{"compound": "Ag(001) top electrode / P4mm BaTiO3(001) / SrO-terminated SrRuO3(001) bottom electrode stack under short-circuit conditions", "system": "17 cation planes thick, ending in TiO2, cubic perovskite SrRuO3 and fcc Ag strained to fit the film, abrupt single-domain model, polarized away from the top interface, reached by spontaneous reversal from the opposite polarity, at the interface that the polarization points away from", "method": "r2SCAN+rVV10", "remark": "not checked against measurements", "areal density of contacts from the film's O to the electrode's Ag [per nm²]": 12.7, "shortest length of contacts from the film's O to the electrode's Ag [Å]": 2.34, "mean length of contacts from the film's O to the electrode's Ag [Å]": 2.34, "areal density of contacts from the film's Ti to the electrode's Ag [per nm²]": 25.4, "shortest length of contacts from the film's Ti to the electrode's Ag [Å]": 3.20, "mean length of contacts from the film's Ti to the electrode's Ag [Å]": 3.20}